{"formula": "tetragonal SrNaSbI2", "sg": "P4/nmm", "xc": "r2SCAN+rVV10", "volume [Å³ per atom]": 33.4}
{"formula": "tetragonal PdK2H4", "sg": "I4/mmm", "xc": "r²SCAN", "density [g/cm³]": 2.42, "energy above competing phases [meV/atom]": -42, "cohesive energy [eV/atom]": 2.52}
{"formula": "C49 hafnium disilicide", "sg": "Cmcm", "xc": "r2SCAN+rVV10", "share of sunlight that a flat surface absorbs [%]": 46, "plasmonic quality −ε1/ε2 at 633 nm": 0.00, "reflectance at 633 nm [%]": 53, "transmittance of daylight through a film 10 nm thick [%]": 18, "contrast of the reflectance between polarisations at 633 nm [points]": 2, "ratio of the second-greatest to the greatest of the three principal plasma energies": 0.91}
{"formula": "L12 Pd3Lu", "xc": "r²SCAN", "resistivity at 300 K [μΩ cm]": 8.7}
{"formula": "1H-AlCaSi", "sg": "P-6m2", "xc": "r²SCAN", "resistivity at 300 K [μΩ cm]": 47.0}
{"formula": "CsGaOBr2", "sg": "Pbcm", "xc": "r²SCAN", "formation energy [eV per atom]": -1.73}
{"formula": "orthorhombic potassium metasilicate", "sg": "Cmcm", "xc": "r2SCAN+rVV10", "lowest optical vibration [cm⁻¹]": 82, "highest vibration at Γ, with the longitudinal shift [cm⁻¹]": 1098, "total width of the hyperbolic ranges [cm⁻¹]": 334}
{"formula": "cubic GdLiRb2Cl6", "sg": "Fm-3m", "xc": "LDA", "depth of absorption at 30.4 nm by TDDFT [nm]": 72.3, "depth of absorption at 58.4 nm by TDDFT [nm]": 9.5, "reflectance at 30.4 nm by TDDFT [%]": 0.46, "reflectance at 58.4 nm by TDDFT [%]": 9.9, "depth of absorption at 30.4 nm over that at 58.4 nm": 7.6}
{"formula": "rhombohedral magnesium nitride chloride", "sg": "R-3m", "xc": "GGA-PBE", "formation energy [eV per atom]": -1.15}
{"formula": "monoclinic AuLiI2", "sg": "C2/c", "xc": "r2SCAN+rVV10", "formation energy [eV per atom]": -0.63}
{"formula": "SrPt3P", "sg": "P4/nmm", "xc": "GGA-PBEsol", "phonon-limited resistivity at 300 K along the best direction [μΩ cm]": 57.42, "ratio of the highest to the lowest resistivity by direction": 1.53, "phonon-limited resistivity at 77 K by Ziman's formula [μΩ cm]": 16.59, "rise of the phonon-limited resistivity with temperature at 300 K [% per K]": 0.344, "Drude lifetime of the electrons at 300 K [fs]": 4.9, "plasma energy in PBEsol [eV]": 3.66}
{"formula": "rhombohedral ThCaSe2", "sg": "R-3m", "xc": "r²SCAN", "volume [Å³ per atom]": 25.8}
{"formula": "rhombohedral SmTlO2", "sg": "R-3m", "xc": "HSE", "remark": "4f levels left out", "calculated least direct gap [eV]": 2.48}
{"formula": "hexagonal ScAgS2", "sg": "P6_3mc", "xc": "G₀W₀@r2SCAN (with r2SCAN's spin-orbit coupling added)", "calculated least direct gap by G0W0 with spin-orbit coupling [eV]": 2.71, "calculated excess of the least direct gap over the band gap by G0W0 with spin-orbit coupling [eV]": 0.44}
{"formula": "YRuP", "sg": "P63/mmc", "xc": "r²SCAN", "density [g/cm³]": 6.52, "energy above competing phases [meV/atom]": 196, "cohesive energy [eV/atom]": 5.66, "states at Fermi level [per eV per atom]": 0.87}
{"formula": "tetragonal BiSnLi2", "sg": "P4/mmm", "xc": "GGA-PBEsol", "density [g/cm³]": 6.49, "states at Fermi level [per eV per atom]": 0.30}